First-principles data

When an Y_C center in 4H-SiC (4H polytype, quasi-cubic (k) C site, charge +2, 1 unpaired electron, Y relaxed off the site, no free-carrier scattering, averaged over directions) is calculated with r2SCAN + T-matrix and Boltzmann transport (remark: this method missed its lab check on dopants that give free carriers; the defect's scattering is probably a little low; leaves out scattering by the defect's spin or reorientation), the defect concentration nd that lowers κL by 10% at 300 K is 1.3e+18 cm^-3 and the defect concentration nd that lowers κL by 50% at 300 K is 2e+19 cm^-3.
We ran PBEsol (partly with r2SCAN force constants) + T-matrix and Boltzmann transport on an Au_In center in c-In2O3 (S6-symmetric In site, charge +2, no free-carrier scattering) (remark: the same calculation in r2SCAN missed its lab check on dopants that give free carriers; the defect's scattering is probably a little low) and found that its defect concentration nd that lowers κL by 10% at 300 K is 1.1e+20 cm^-3.